Computed values

| Formula | Symmetry | Method | Result |
|---|---|---|---|
| orthorhombic barium magnesium telluride (BaMg<sub>2</sub>Te<sub>3</sub>) | No. 71 | r2SCAN meta-GGA | D<sub>calc</sub> 4.72 g/cm^3; formation energy with respect to competing phases 87 meV/atom; E<sub>coh</sub> 3.37 eV per atom |
| CaReSiO5 | C2/c | r2SCAN meta-GGA | D<sub>calc</sub> 5.78 g/cm^3; formation energy with respect to competing phases 78 meV/atom; E<sub>coh</sub> 6.15 eV per atom |
| tetragonal titanium manganese aluminum hydride (Ti<sub>3</sub>Mn<sub>4</sub>AlH) | No. 119 | r2SCAN meta-GGA | D<sub>calc</sub> 5.36 g/cm^3; E<sub>coh</sub> 3.88 eV per atom; DOS(E<sub>F</sub>) 0.457 per eV per atom |
| Ni2NbSi | Cmcm | r2SCAN meta-GGA | D<sub>calc</sub> 7.80 g/cm^3; formation energy with respect to competing phases 101 meV/atom; E<sub>coh</sub> 5.63 eV per atom; DOS(E<sub>F</sub>) 0.79 per eV per atom |